Calculated properties

Formula & Symmetry & Case & Theory & Isomer shift against EuF3 (Eu) [mm/s] \\
\hline
Ru-1212 (Sr2EuCu2RuO8) & P4/mmm & 151Eu Mössbauer parameters & r²SCAN & 0.5 \\